Simulation summary

Calculations on lead borophosphate (space group P3121) (external pressure of 1.5 GPa) with vdW-DF2 yield a calculated min. direct gap of 4.701 eV.

With HSE, we obtain for Rh3GaC (space group Pm-3m) a bulk elastic modulus of 250 GPa.

Calculations on FrKScAgCl6 (space group F-43m) with TM yield a calculated min. direct gap of 3.254 eV.

Calculations on BaMgAgGa (space group R3m) (at 1.5 GPa) with r²SCAN+D3(BJ) yield a calculated band gap E_g of 0.0 eV.